Computed values

Q: What does DFT-r2SCAN give for Ge1 Rb1 Te2 in #140 (lattice parameters set to RbSnTe2 values)?
A: The D(E) averaged from about 0.2 eV below to about 0.2 eV above E_F is 0.415 states/eV per atom.

Q: What does DFT-PBEsol give for Mg2 Pd3 Pt9 Sc2 in #8 (Cm ordered phase, 33% dissimilar pairs)?
A: The V/N is 15 Å³/atom.

Task: estimate the DFT-PBEsol result for Hg2 Mg1 S3 in #9 (-2.4% uniaxial deformation along [010]).
Answer: V/N 24 Å³/atom

Task: estimate the HSE06+D3 result for Al1 S2 in #2.
Answer: compression modulus 18 GPa

Task: estimate the DFT-PBEsol result for Co8 Ti1 V3 in #115.
Answer: D(E) averaged from about 0.4 eV below to about 0.4 eV above E_F 1.632 states/eV per atom, electron spin polarization in an energy window around E_F -7.51 % and maximum atom-resolved spin moment 0.604 μB

Q: What does DFT-HSE06 give for As1 Bi1 Pb1 Se5 in #2?
A: The compression modulus is 14 GPa.

Q: What does PET-OMat-S (machine-learned potential) give for Co1 Cu1 Pt4 Ru2 in #123 (ε_biax = -1.5% in the (001) plane)?
A: The V/N is 14 Å³/atom.

Task: estimate the DFT (LDA) result for Hf2RhHg3 in P4mm.
Answer: D(E) averaged from about 0.2 eV below to about 0.2 eV above E_F 0.581 states/eV per atom

Task: estimate the TM result for Al5 Co2 Pt2 Rh1 in #123.
Answer: magnetic moment per atom 0.1 Bohr magnetons per atom

Task: estimate the DFT-r2SCAN result for ordered FrNiBr1.5Cl1.5 in #166.
Answer: maximum atom-resolved spin moment 1.664 μB

Q: What does DFT-PBEsol give for Al1 Re1 V2 in #131?
A: The V/N is 14 Å³/atom.

Q: What does DFT-r2SCAN give for Ag1 Cu2 O10 S2 in #12 (-1% uniaxial deformation along [010])?
A: The distance from sulfur to the furthest atom in its first coordination sphere is 1.496 angstrom and the average transverse strain is 0.211 %.

Q: What does GW (G₀W₀@r²SCAN) give for Cl3 Ge1 in #148?
A: The calculated smallest direct gap is 6.781 eV.

Task: estimate the DFT-HSE06 result for Ge2 Pb1 Si1 in #25 (biaxially strained by +1.5% in the (001) plane, cell otherwise fixed).
Answer: E_strain 4.893 meV atom⁻¹ and direction-averaged in-plane stress σ_ip (positive for tension) 1.929 GPa

Q: What does DFT-PBEsol give for Np2Rh2Zn in P4/mbm?
A: The formation energy per atom is 0.0 eV per atom.

Measurements on C1 V1 (Fm-3m) find a formation enthalpy of -101.78 kJ/mol (298 K).
Task: estimate the DFT-PBEsol result for C1 V1 in #194 (NiAs-type before relaxation).
Answer: formation energy per atom -0.3 eV per atom